| formula | space group | case | functional | remark | result |
|---|---|---|---|---|---|
| IrNiGe2 | Pmn2_1 | +1% biaxial strain parallel to (001), zero out-of-plane strain | PET-OMat-S (machine-learned potential) | - | E(ε) − E(0) 3.426 meV/atom; mean in-plane normal stress in the tension-positive convention 3.584 GPa |
| zirconium dioxide | P4_2/nmc | +1.6% [100] uniaxial strain | rigid-ion Morse (force field) | doubtful | E(ε) − E(0) 2.911 meV/atom; uniaxial stress (tension positive) 5.227 GPa |
| chromium tantalate | Cmmm | -1% (001) biaxial strain | MACE-MPA-0 (machine-learned potential) | - | E(ε) − E(0) 2.707 meV/atom; mean in-plane normal stress in the tension-positive convention -3.904 GPa |
| MgHgS2 | R3m | +3% biaxial strain in the (0001) plane, other dimensions held | DFT-r2SCAN | - | E(ε) − E(0) 17.50 meV/atom; mean in-plane normal stress in the tension-positive convention 3.675 GPa |